Formula & Case & Functional & Remark & Stable charge with the Fermi level at the VBM of In0.5Ga0.5As [e] & Stable charge with the Fermi level at the CBM of In0.5Ga0.5As [e] \\
\hline
In on Al's site near the interface of Al2O3 on As-terminated In0.5Ga0.5As(001) & d = 0.4 Å from interface 1 (upper As-terminated In0.5Ga0.5As(001)/a-Al2O3 interface) into amorphous Al2O3, coordinated by 4 O & TASK & one site in one model; shallow levels aren't counted; includes a wider rearrangement of the stack & 0.00 & -2 \\